Within DFT (r2SCAN), Nb6ON5 (space group I4/mmm) is found to have a density of states within about 0.4 eV of the Fermi energy of 0.548 states/eV per atom.
Within hybrid DFT (HSE06), an Al dopant on a Ge site in Ni7GeSb2P2 (space group I4/mmm, #139) (site fraction 1/4) is found to have a density of states within about 0.4 eV of the Fermi energy of 0.273 states/eV per atom.
Within rVV10, a neutral Se-on-Bi antisite defect (6-fold site) in Bi4Se2S (space group R-3m, #166) (28-atom host supercell) is found to have a density of states within about 0.4 eV of the Fermi energy of 0.258 states/eV per atom.
A Ga dopant on a Pd site in Nb2PdS4Se2 (space group C2/m, #12) (site fraction 1/5) was studied in rev-vdW-DF2, where its density of states within about 0.4 eV of the Fermi energy equals 0.171 states/eV per atom.
intermetallic ZrCo4Au (space group F-43m, #216) was studied in DFT (PBEsol), where its density of states within about 0.4 eV of the Fermi energy equals 1.263 states/eV per atom, its near-E_F spin polarization equals -64.51 % and its highest spin magnetic moment among all atomic sites equals 1.338 μB.
Within DFT (r2SCAN), yttrium scandium indium carbide (YSc2InC) (space group P4/mmm, #123) is found to have a density of states within about 0.4 eV of the Fermi energy of 0.242 states/eV per atom, a polycrystalline shear modulus in the Voigt-Reuss-Hill approximation of 80.19 GPa, a polycrystalline Young's modulus (Hill) of 188.0 GPa, an elastic constant C11 of 203.1 GPa, an elastic constant C12 of 53.88 GPa and an elastic constant C13 of 33.27 GPa.
A Ga dopant on an Al site (6-fold site) in intermetallic Pt2Al3 (space group P-3m1, #164) (site fraction 1/27) was studied in DFT (PBEsol), where its density of states within about 0.4 eV of the Fermi energy equals 0.197 states/eV per atom.
A neutral Sn self-interstitial in tin germanide (SnGe13) (space group P1, #1) (28-atom host supercell) was studied in DFT (LDA) (remark: doubtful: a label or description may not fit the structure that was computed), where its density of states within about 0.4 eV of the Fermi energy equals 0.172 states/eV per atom.
A neutral Se-site vacancy (site 5 of 6) in ReW3S2Se6 (space group Pm, #6) (24-atom host supercell) was studied in optB88-vdW, where its density of states within about 0.4 eV of the Fermi energy equals 0.198 states/eV per atom.
intermetallic LaPt2Ni (space group C2/m, #12) was studied in DFT (r2SCAN), where its density of states within about 0.4 eV of the Fermi energy equals 0.657 states/eV per atom, its near-E_F spin polarization equals -18.50 % and its highest spin magnetic moment among all atomic sites equals 0.527 μB.
Within DFT (r2SCAN), Ru4Al3Ge3 (space group Cmmm) is found to have a density of states within about 0.4 eV of the Fermi energy of 0.541 states/eV per atom and a Ru2Al3–Ru2Ge3 mixing energy (I4/mmm endmembers as reference) of -25.07 meV per atom.
Within TM, a neutral La-site vacancy (13-fold site) in lanthanum zinc oxide (La3ZnO) (space group Imma, #74) (30-atom host supercell) (remark: doubtful: a label or description may not fit the structure that was computed) is found to have a density of states within about 0.4 eV of the Fermi energy of 0.804 states/eV per atom.
In substituting for Ge (site 4 of 8) in SnGe8Si (space group R3m) (1 in 24) was studied in r²SCAN+SOC, where its density of states within about 0.4 eV of the Fermi energy equals 0.116 states/eV per atom.
Within HSE12s, strontium scandium titanium oxide (Sr3ScTi2O9) (space group P-3m1, #164) is found to have a density of states within about 0.4 eV of the Fermi energy of 0.337 states/eV per atom.
A Re dopant on a Mn site in intermetallic YMnCo4 (space group F-43m, #216) (site fraction 1/4) was studied in DFT (PBEsol), where its density of states within about 0.4 eV of the Fermi energy equals 1.218 states/eV per atom, its near-E_F spin polarization equals -43.84 % and its highest spin magnetic moment among all atomic sites equals 3.654 μB.
Within DFT (LDA), an Au dopant on a Ti site in intermetallic TiPd2 (space group I4/mmm, #139) (11.1% Au substitution) is found to have a density of states within about 0.4 eV of the Fermi energy of 0.617 states/eV per atom.
Within r²SCAN+D3(BJ)-ATM+SOC, a neutral Sc-site vacancy (site 2 of 2) in scandium palladium antimonide (Sc3Pd12Sb) (space group P4/mmm, #123) (32-atom host supercell) is found to have a density of states within about 0.4 eV of the Fermi energy of 0.642 states/eV per atom.
CuFe4NiO8 (space group C2/m) was studied in DFT (PBEsol) (remark: doubtful), where its density of states within about 0.4 eV of the Fermi energy equals 0.604 states/eV per atom, its near-E_F spin polarization equals -58.72 % and its highest spin magnetic moment among all atomic sites equals 3.245 μB.
Within r²SCAN+SOC, W substituting for Nb in NbSi2 (space group P3112) (1 in 9) is found to have a density of states within about 0.4 eV of the Fermi energy of 0.298 states/eV per atom.
intermetallic BaAu4Bi (space group F-43m, #216) was studied in DFT (r2SCAN) (remark: doubtful), where its density of states within about 0.4 eV of the Fermi energy equals 0.318 states/eV per atom.
tantalum chromium sulfide (TaCr2S6) (space group P-31m, #162) was studied in r²SCAN+D3(BJ), where its density of states within about 0.4 eV of the Fermi energy equals 0.378 states/eV per atom, its near-E_F spin polarization equals 75.43 % and its highest spin magnetic moment among all atomic sites equals 2.822 μB.
intermetallic Mn2Zn5 (space group C2/c, #15) was studied in hybrid DFT (HSE06) (remark: not the ground state), where its density of states within about 0.4 eV of the Fermi energy equals 0.276 states/eV per atom, its near-E_F spin polarization equals -28.26 % and its highest spin magnetic moment among all atomic sites equals 4.168 μB.
Within DFT (r2SCAN), a neutral Au-on-In antisite defect (next to 1 Ag, 1 Au, 3 In and 4 Ni) in intermetallic Ni4AuAgIn6 (space group P2/m, #10) (36-atom host supercell) is found to have a density of states within about 0.4 eV of the Fermi energy of 0.465 states/eV per atom.
CGe3 (space group Pmmn, #59) was studied in DFT (PBEsol), where its density of states within about 0.4 eV of the Fermi energy equals 0.082 states/eV per atom.